When an MFM capacitor at V = 0 (film: Pca21 Hf$_{0.5}$Zr$_{0.5}$O$_2$ (001), both electrodes: TiN (111) with N termination) (8 cation planes thick, ordered alloy, rock-salt TiN strained to fit the film, abrupt single-domain model, polarization counted from cubic fluorite, with 1/2 O added and 1/2 H added for each outermost cation at its top interface, polarized away from the top interface, at the interface that the polarization points away from) is calculated with r2SCAN+rVV10 (remark: not checked against measurements; an electrode reconstructed; the film reconstructed here), the area-normalised count of contacts from film hydrogen to electrode titanium is 1.3 per nm², the shortest contact distance between film H and electrode Ti atoms is 2.21 Å, the mean separation of film H and electrode Ti atoms in contact across the interface is 2.21 Å, the area-normalised count of contacts from film hafnium to electrode titanium is 7.6 per nm², the shortest contact distance between film Hf and electrode Ti atoms is 3.13 Å and the mean separation of film Hf and electrode Ti atoms in contact across the interface is 3.29 Å.
When a pair made of a F interstitial defect and a F interstitial defect in wurtzite GaN (charge -1, Cs symmetry, local vibrational mode: the 4th highest of 4 found about its light atoms, in a phonon gap) is calculated with DFT (r2SCAN), the modal KE fraction on the defect F with the smaller d$_{min}$(F–Ga) is 0.20, the E$_{kin}$(atom)/E$_{kin}$(mode) for the defect F farther from its nearest Ga is 0.15, the squared amplitude of the normalized mass-weighted eigenvector on a Ga atom 1.92 Å from the defect F is 0.11, the squared amplitude of the normalised mass-weighted eigenvector on one N atom at a distance of 2.29 Å from the defect F is 0.05, the squared amplitude of the normalized mass-weighted eigenvector on a Ga atom 2.27 Å from the defect F is 0.02 and the tilt of the oscillation direction away from the c-axis for the defect's fluorine with the smaller separation from its nearest gallium is 73 °.
When a vacancy of B beside O on N's site in free-standing monolayer h-BN is calculated with dielectric-dependent range-separated hybrid r2SCAN (remark: such values missed their lab check), the (0/-) CTL above the VBM is 4.28 eV and the absolute (0/-1) transition level (vacuum level = 0) is -3.56 eV.
We ran r2SCAN ΔSCF on r2SCAN+rVV10 geometries on a surface O atom (bonded to H and Zn, and to Hf of the adsorbate; accepting an H bond from O; 0.1 Å above the adsorbate-free surface's top heavy atom) beside the adsorbed product of the step O-H* + Hf(NMe2)4 → O-Hf(NMe2)3* + HNMe2 on hydroxylated wurtzite ZnO(10-10), with 3.0 terminal OH, 3.0 bridging OH and 3.0 H2O per nm² (coverage 0.75 per nm²) (remark: its lab check passed, but had no case like this; the product may have lower forms) and found that its O 1s core-level binding energy (CLBE, from the surface's pre-adsorption vacuum level, aligned to one measured peak) is 536.64 eV, its XPS chemical shift of O 1s from the substrate component is 1.69 eV, its O 1s BE shift from the substrate line (initial-state part only) is 0.56 eV and its core-hole screening contribution to the O 1s BE shift relative to the substrate signal is 1.13 eV.